CaZn5 intermetallic (space group P6/mmm, hexagonal), substitutional aluminum on the zinc site (Al_Zn) (6-fold site), 10% Al-doped by PBEsol -> cell length a 5.315 angstrom, c-axis length 4.157 angstrom, mean dopant-site bond length (CN = 6) 2.600 angstrom, atomic volume change ΔΩ/Ω0 1.103 %